[r2SCAN+rVV10] trigonal GdMg5Bi4 (P-3m1) (remark: the magnetic order is undecided): net magnetization = 0.00 Bohr magnetons per atom
[r2SCAN] rhombohedral ZnMnTaVO6 (R3): net magnetization = 0.00 Bohr magnetons per atom
[r2SCAN+U+rVV10] orthorhombic ScCrF5 (Pmma): net magnetization = 0.00 Bohr magnetons per atom
[PBE] Ta3PdS (P4/nmm): net magnetization = 0.00 Bohr magnetons per atom
[r2SCAN] rhombohedral Cs2TlSbI6 (R-3): net magnetization = 0.00 Bohr magnetons per atom
[r2SCAN+U] monoclinic vanadium ferrite (Fe2VO4) (C2/m): net magnetization = 1.00 Bohr magnetons per atom; vs measured: Fe2VO4 (spinel, Fd-3m): saturation moment per atom = 0.103 μB
[r2SCAN] CsKFe2S4 (P2/c): net magnetization = 0.00 Bohr magnetons per atom
[PBE] rutile-type iron(II) fluoride: net magnetization = 0.00 Bohr magnetons per atom; vs measured: FeF2 (amorphous): saturation moment per atom = 1.3 μB (film, approximate; saturated at high field, below 21 K, magnetization)
[r2SCAN+rVV10] tetragonal zinc manganite (ZnMn2O4) (I41/amd): net magnetization = 0.00 Bohr magnetons per atom
[r2SCAN] orthorhombic MnTiN2 (Pna21): net magnetization = 0.00 Bohr magnetons per atom
[r2SCAN] orthorhombic MgIr5B4 (Immm): net magnetization = 0.00 Bohr magnetons per atom
[PBE] tetragonal LiFeP (P4/nmm): net magnetization = 0.00 Bohr magnetons per atom